DFT results

V2CoOs (P4/mmm) (partner: MgO(001)) was studied in r2SCAN+rVV10, where its work of adhesion to MgO(001) by r2SCAN+rVV10 equals 2.45 J/m² and its wetting ratio with MgO(001) by r2SCAN+rVV10 equals 0.39.

the hafnium aluminum nitride Hf5Al3N (P63/mcm) was studied in r2SCAN+rVV10, where its work of adhesion to MgO(001) by r2SCAN+rVV10 equals 1.26 J/m².